Computed values

According to unimolecular rate theory on CCSD(T)//PBE0-D3(BJ), gaseous MoOI2 (10 Pa diluted in 100 Pa N2) (remark: the same calculation in ωB97M-V missed its lab check on main-group rates) has a log10 of an upper bound on the total one-step unimolecular decomposition rate in s⁻¹ at 100 °C of -28.2, a log10 of an upper bound on the total one-step unimolecular decomposition rate in s⁻¹ at 200 °C of -19.7, a log10 of an upper bound on the total one-step unimolecular decomposition rate in s⁻¹ at 300 °C of -14.3 and a log10 of an upper bound on the total one-step unimolecular decomposition rate in s⁻¹ at 400 °C of -10.5.
According to scalar-relativistic LDA, the Br–Mo pair (neutral atoms, isolated) (lowest-energy state found, with respect to the isolated atoms) (remark: not checked against measurements) has a V(r = 0.3 Å) of 9190.4 eV, a V(r = 0.35 Å) of 6123.8 eV, a V(r = 0.4 Å) of 4272.6 eV, a V(r = 0.45 Å) of 3109.2 eV, a V(r = 0.5 Å) of 2235.3 eV and a V(r = 0.6 Å) of 1193.9 eV.
At the r²SCAN+rVV10 level, the removal of one surface atom as AlBr3(g) on Br-covered NiAl(110) at a coverage of 4.3 Br atoms/nm², starting from the clean surface (A = 0.92 nm² per surface cell) (remark: not checked against measurements; an upper bound) shows an energy cost of removal at the easiest site found, with any ligands abstracted from the surface of 3.87 eV.
According to rev-vdW-DF2, Se_ad on free-standing ML GaSe has a most stable charge state for EF at midgap of 0.00 e.
According to CCSD(T)//PBE0-D3(BJ), the gas-phase reaction B(NMe2)2(OH) → B(NMe2)(OH) + NMe2 (remark: not checked against measurements) has a bond dissociation enthalpy at 298 K of 457.9 kJ mol⁻¹.
At the r²SCAN+rVV10 level, layered hexagonal (held flat) Al0.67Sc0.33N with Mg on 4.17% of the cation sites and O on 4.17% of the anion sites (stress-free, one quasi-random Al30Sc16Mg2N46O2 cell) shows an ECN(N) of 4.5, a mean bond distance of N to its bonded neighbours of 2.013 Å, an ECN(O) of 4.2 and a mean bond distance of O to its bonded neighbours of 2.050 Å.
At the harmonic transition-state theory on r²SCAN+rVV10//rev-vdW-DF2 level, *SiHOCH3 → *CH3O + *SiH on the Si-terminated (10-12) facet of NbSi2 (remark: the same calculation in rev-vdW-DF2 missed its lab check on barriers) shows a log₁₀(k_−1/s⁻¹), reverse step, per site with θ = 1 for each reacting adsorbate, T = 300 °C of 5.8.
According to r²SCAN-D4//ωB97X-D3(BJ), gas-phase dissociative attachment (e + MoCl4(OH) → OH + MoCl4⁻) (remark: not checked against measurements) has a minimum energy thermochemically required for the reaction at 0 K of 0.15 eV.
At the rev-vdW-DF2 level, a Ti cluster of 3 atoms on the Si(111) surface, each top Si site bearing a single CH3 (lowest-energy geometry found, no chemical reaction with the support) (remark: the same calculation in r2SCAN+rVV10 missed its lab check; an atom lies within the surface; includes the cost of raising sunken adatoms to the surface; rests on an intact structure that is metastable against reacting with the surface) shows an Eb = [n E_adatom/slab − E_cluster/slab − (n − 1) E_slab]/n of -0.22 eV.
According to r²SCAN ΔSCF on r²SCAN+rVV10 geometries, a surface Rh atom (bonded to 9 Rh, and to O of the adsorbate; 0.1 Å above the adsorbate-free surface's top heavy atom; one of 6 alike) beside the adsorbed product of the step O2 → O* + O* (O2 dissociates at its O-O bond) on pristine rhodium (111) substrate (surface concentration Γ = 1.01 nm⁻²) (remark: the product may have lower forms) has a Rh 3d5/2 binding energy (referenced to the Fermi level, calibrated to one measured line) of 307.16 eV, a Rh 3d5/2 CLS relative to the substrate component of -0.06 eV, an initial-state Rh 3d5/2 chemical shift referenced to the substrate signal of -0.15 eV and a final-state (screening) contribution to the Rh 3d5/2 binding energy shift from the substrate line of 0.09 eV.
At the PBE0-D3(BJ)/SMD//B3LYP-D4 level, the Si-O acid hydrolysis step in wet etching of Al silicate with aqueous H3O⁺ (cluster model Si(OH)3-OAl(OH)2(H2O)) (3 additional explicit H₂O, etchant at 1 mol L⁻¹, alternative pathway (associative) rather than the lowest found) (remark: this method missed its lab check; the metal has fewer neighbors than in many solids, so may react far more easily than its film; the metal may hold too few waters; forms with a further bridge, which can be much lower, were left out) shows a ΔG‡(25 °C, largest rise from reactants or any earlier minimum) of 82.5 kJ mol⁻¹.
At the B2GP-PLYP-D3(BJ)//ωB97X-D3(BJ) level, gaseous Fe(C4H6) (name: (butadiene)iron) (remark: not checked against measurements; a ground state's spin is unsure) shows an electron affinity E(optimized neutral) − E(optimized anion) of 0.43 eV and a vertical electron detachment energy of the anion of 0.43 eV.